Crystal, Symmetry, System, lab value, Theory, Remark, Result
Ta2Sn2S7Se, P3m1, at 0.5 GPa, -, r2SCAN+D3(BJ), -, lattice parameter a 3.524 Å; lattice parameter c 23.66 Å; density 5.891 g/cc; mean distance to the closest neighbouring atom 2.521 Å; distance from tantalum to the closest atom in its first coordination shell 2.485 Å; longest Ta–X distance (X = first-shell neighbor) 2.605 Å
Ag1 Au1 Pd2 Sn4, "P-3m1, No. 164", -, -, HSE12, -, calculated E_gap 0.0 eV
NaMgSb, P4/nmm, +2% uniaxial strain along [110], -, HSE06@PBE, -, calculated lowest direct bandgap 1.741 eV
Cr1 Cs2 F5, "P4/mmm, No. 123", -, -, DFT-r2SCAN, -, net spin moment 0.0 μ_B/atom
Ge2 Ni1 Y6, "P-62m, No. 189", "(10-10) biaxial strain, ε = +2%", -, PET-OMAD-S (machine-learned potential), -, volume per atom 25 Å^3/atom
Hf3 P4 Ti1, "P-6m2, No. 187", "ordered, space group P-6m2, 50% unlike pairs", -, DFT-PBEsol, -, formation energy per atom -1.3 eV atom⁻¹
Si1 Ti1, "Cmmm, No. 65", under uniaxial strain of +0.5% in the [001] direction, "unstrained Si1 Ti1 (Pnma): band gap = 0 eV (metallic, no gap)", DFT-HSE06, -, calculated E_gap 0.0 eV
NaCuSe, Cmme, -1% biaxial strain in the (001) plane, -, DFT-PBEsol, -, lattice parameter a 6.779 Å; unit cell dimension b 8.454 Å; lattice parameter c 5.089 Å; density 3.770 g/cc; mean distance to the closest neighbouring atom 2.469 Å; distance from copper to the closest atom in its first coordination shell 2.248 Å
B1 In3 N8 Y4, "P3m1, No. 156", pressure: 2.5 GPa, -, DFT-r2SCAN, -, hole effective mass (harmonic mean over directions) 4.292 m_0
AlB2-type NbB2, "P6/mmm, No. 191", "(10-10) biaxial strain, ε = +2.4%", -, DFT (LDA), -, volume per atom 9 Å^3/atom
zircon GdVO4, -, -, -, LDA+U+SOC, -, net spin moment 1.2 μ_B/atom
Y2Pd6Al, C2/m, -, -, DFT-r2SCAN, -, density 8.714 g/cc; mean distance to the closest neighbouring atom 2.561 Å; lattice parameter a 9.729 Å; unit cell dimension b 5.651 Å; lattice parameter c 6.033 Å; angle β between the conventional lattice vectors a and c 104.3 deg
cubic perovskite TlNiF3, "Pm-3m, No. 221", -, -, DFT-PBEsol, -, volume per atom 13 Å^3/atom
In4 La2 Pb2 Rh1, "I4/mmm, No. 139", -, -, MACE-MPA-0 (machine-learned potential), -, formation energy per atom -0.5 eV atom⁻¹
MgAl2GeO6, P-3m1, -, -, HSE06+D3(BJ), -, E_onset (α = 10 μm⁻¹) 6.307 eV; reflectance at 589 nm 7.076 %; n(589 nm) 1.725; extinction coefficient at 589 nm 0.016; n(193 nm) 1.981; extinction coefficient at 193 nm 0.204
AgH4C2N3Te2, "P2_1/c, No. 14", -, -, SevenNet-0+D3(BJ) (machine-learned potential), doubtful: it relaxed to a cell whose proportions differ from the given one's by over 8%; without LO-TO splitting, maximum zone-center phonon frequency (no LO-TO splitting) 3446 cm⁻¹